With HSE, we obtain for O_N(inner) in freestanding 1L MoSi₂N₄ (remark: depends on the cell's size; not checked against measurements) a formation energy when neutral (from O2 gas and N2 gas) of -0.49 eV. With HSE, we obtain for Pb on Ge's site in alpha-GeTe (space group R3m) (with the pure elements as reservoirs) (remark: not checked against measurements) a formation energy for EF in the middle of the band gap of -0.45 eV, a lowest-formation-energy charge state at midgap of 0.00 e and a formation energy at the VBM for charge state 0 of -0.45 eV. With r2SCAN+rVV10//rev-vdW-DF2, we obtain for Al(CH3CH(CH2)CH3)(N(CH3)2) adsorbed on Al/Sc-terminated Al3Sc(111) (remark: the same calculation in rev-vdW-DF2 missed its lab check) a formation energy taking Al(s), CH₄(g), NH₃(g) and H₂(g) as the reference states of 3.06 eV. Calculations on Ni2B (space group I4/mcm) (r2SCAN structure) with GGA-PBEsol yield a ρ₀λ product along a (constant mean free path approximation) of 9.21 ×10⁻¹⁶ Ω m², a ρλ along the c axis at constant λ of 5.85 ×10⁻¹⁶ Ω m² and a ρλ product (constant mean free path, from the direction-averaged conductivity) of 7.73 ×10⁻¹⁶ Ω m².